DFT results

- isolated system of two neutral phosphorus atoms, b = 0 trajectory on the lowest electronic state found, as a function of relative translational energy: scalar-relativistic ωB97M-V (remark: not checked against measurements) distance of closest approach (at 1000 eV) 0.4169 Å, distance of closest approach (at 3000 eV) 0.2512 Å
- isolated system of one neutral sulfur atom and one neutral iron atom, b = 0 trajectory on the lowest electronic state found, as a function of relative translational energy: scalar-relativistic r²SCAN (remark: not checked against measurements) distance of closest approach (at 1 eV) 1.523 Å, distance of closest approach (at 3 eV) 1.464 Å, distance of closest approach (at 10 eV) 1.327 Å, distance of closest approach (at 30 eV) 1.129 Å, distance of closest approach (at 100 eV) 0.883 Å, distance of closest approach (at 300 eV) 0.686 Å